DFT results

Q: What does r2SCAN give for an In atom (with a share of the trapped electrons; neighbours O at 2.13, 2.29 and 2.50 Å; nearest metal Zn at 3.02 Å; 3.78 Å from the defect) at interstitial H (charge -1; as a hydroxyl; nearest metals Zn at 2.5 Å, In at 2.7 Å, In at 2.9 Å, Zn at 3.0 Å and In at 3.4 Å) in a-InGaZnO4 (low density, 5.24 g/cc) (remark: not checked against measurements; a learned potential made the glass; the structure isn't a minimum in HSE06; it may ionize in a larger cell; metals trap two of the electrons, and in HSE06 such forms are almost never as stable as charge +1; without the cell's charged background, about 0.2 eV higher per unit of positive charge; with the core hole its sign may differ)?
A: The In 1s binding energy shift in the initial-state approximation, relative to the In mean in the pristine film is -0.37 eV and the initial-state In 1s core-level binding energy shift relative to the same atom in the defect-free structure is -0.83 eV.